[GGA-PBEsol] NaBiTiSnO6 [R3]: mass per unit volume = 6.711 g cm⁻³, nearest-neighbor distance averaged over all atoms = 2.055 Å, unit-cell edge length a = 5.526 Å, lattice parameter c = 13.88 Å, average distance from Ti to its 3 nearest neighbors = 1.930 Å, average distance from Sn to its 3 nearest neighbors = 2.029 Å
[DFT-LDA] trigonal GaAlNP [P3m1, No. 156]: ΔE_f = -0.71 eV/atom
[GGA-PBEsol] orthorhombic Co₄HfZrSi₄ [Cmmm, No. 65]: ΔE_f = -0.86 eV/atom
[GGA-PBEsol] trigonal Pb₂SnSe₃ [P3̄m1, No. 164]: cell volume per atom = 27.7 Å³ per atom
[GGA-PBEsol] Ga4AlP4As [R3m]: second-order elastic constant C13 = 39.75 GPa, second-order elastic constant C33 = 166.6 GPa, second-order elastic constant C44 = 43.58 GPa, ν_VRH = 0.249, empirically estimated Vickers hardness = 7.485 GPa, polycrystalline P-wave velocity = 6.046 km/s
[GGA-PBE] monoclinic Pt₄Pd [C2/m, No. 12]: cell volume per atom = 15.5 Å³ per atom
[GGA-PBEsol] monoclinic In₄GaP₄As [Cm, No. 8]: ΔE_f = -0.23 eV/atom
[MACE-MPA-0 (machine-learned potential)] hexagonal Sc₂CO [P6̄m2, No. 187], (112̄0) surface plane, 3.8 Å slab: surface energy per unit area = 1.31 J/m²
[r²SCAN] tetragonal HfSi₄C₅ [I4̄, No. 82], (100) surface plane, 7.1 Å slab: conduction band minimum below the vacuum level = 5.09 eV
[rSCAN] cubic Ge₃N₄ [I4̄3d, No. 220], neutral nitrogen vacancy (V_{N}), 28 atoms per supercell: total spin moment per cell = 1 μB, largest local spin magnetic moment μ_spin = 0.084 μB
[vdW-DF-C09] Ag2NiSn [Pmn21]: computed energy gap = 0.00 eV
[revTPSS] orthorhombic Ti₂TaNbB₈ [Pmmm, No. 47]: computed energy gap = 0.00 eV
[GGA-PBEsol] tetragonal TaAs [I4₁md, No. 109], (110) surface plane, 4.9 Å slab: work function = 4.70 eV
[GGA-PBEsol] rhombohedral GaAlPSb [R3m, No. 160], neutral aluminum vacancy (V_{Al}), (0001) biaxial strain ε = -2.25% (indexed on the ordered crystal's axes), 28 atoms per cell: N(E) within ~0.4 eV of E_F = 0.156 states/eV per atom
[GLLB-SC] HgZn7Se4S4 [Pm]: computed energy gap = 1.99 eV
[PBE0@PBE] scheelite-type AgReO₄, (001) surface plane, 5.8 Å slab: conduction band minimum below the vacuum level = 4.35 eV
[r²SCAN] dolomite-type BaB₂TiO₆: computed energy gap = 2.87 eV
[DFT-LDA] Cu3Sn [P63/mmc], (0001) surface, 4.3 Å film: N(E) within ~0.2 eV of E_F = 0.514 states/eV per atom
[HSE06@PBE] rhombohedral MgCdTe₂ [R3m, No. 160], (112̄0) surface plane, 4.6 Å slab: computed energy gap = 3.05 eV
[GGA-PBEsol] K5SnAs3 [P21/c], neutral As vacancy (6-fold site), 36-atom cell, from the pure elements: defect formation energy = 1.48 eV
[GGA-PBEsol] InAl2P2As [P3m1], (11-20) surface, 6.0 Å film: ionization energy = 5.48 eV
[GGA-PBE] SrTe, (001) film, t ≈ 13 Å, outermost Sr atoms replaced with Sn: ionization energy = 4.84 eV
[r2SCAN+rVV10] orthorhombic In₂AuSb₃ [Imm2, No. 44], (010) surface plane, 7.0 Å slab: N(E) within ~0.2 eV of E_F = 0.926 states/eV per atom
[EAM (force field)] trigonal NiCu₂Al [P3m1, No. 156] (remark: without LO-TO splitting): highest optical phonon frequency at Γ = 299 cm⁻¹